Within DFT-r2SCAN, a pair made of fluorine at an interstitial site and carbon at an interstitial site in diamond cubic Si (No. 227) (charge -1, Cs symmetry, local vibrational mode: the 3rd highest of 3 found about its light atoms, mainly a stretch of Si-F) (remark: further local modes may be missing) is found to have a share of the mode's kinetic energy (on the defect's F) of 0.61, a share of the mode's kinetic energy (on a Si 1.66 Å from the defect's F) of 0.36 and an angle of the motion from a ⟨110⟩ direction (for the defect's F) of 12 degrees. Within DFT-r2SCAN, a pair made of a missing silicon atom and fluorine at the oxygen position in α-quartz SiO2 (charge -1, C1 symmetry, local vibrational mode: the highest of 2, mainly a stretch of O-O, in a phonon gap) is found to have a share of the mode's kinetic energy (on an O 1.48 Å from the defect's O) of 0.45, a share of the mode's kinetic energy (on the defect's O) of 0.35, a share of the mode's kinetic energy (on a Si 1.68 Å from the defect's O) of 0.05 and an angle of the motion from the c axis (for the defect's O) of 54 degrees. Within DFT-r2SCAN, a pair made of hydrogen at an interstitial site and aluminum at the gallium position in wurtzite GaN (No. 186) (charge -1, Cs symmetry, local vibrational mode: the 5th highest of 6, in a phonon gap) is found to have a share of the mode's kinetic energy (on the defect's Al) of 0.48, a share of the mode's kinetic energy (on an N 1.92 Å from the defect's Al, the higher in share of 2 such) of 0.10, a share of the mode's kinetic energy (on a nearby Ga, the higher in share of 2 such) of 0.07, a share of the mode's kinetic energy (on a nearby Ga, the lower in share of 2 such) of 0.07, a share of the mode's kinetic energy (on a Ga 1.84 Å from the defect's H) of 0.04 and a share of the mode's kinetic energy (on an N 1.92 Å from the defect's Al, the lower in share of 2 such) of 0.02. Within DFT-r2SCAN, a pair made of carbon at the silicon position and carbon at the nitrogen position in beta-Si3N4 (charge -1, Cs symmetry, local vibrational mode: the only one found about its light atoms, shared by the defect's C and C) (remark: further local modes may be missing) is found to have a share of the mode's kinetic energy (on one of the defect's two C) of 0.49, a share of the mode's kinetic energy (on the other of the defect's two C) of 0.47 and an angle of the motion from the c axis (for one of the defect's two C) of 90 degrees.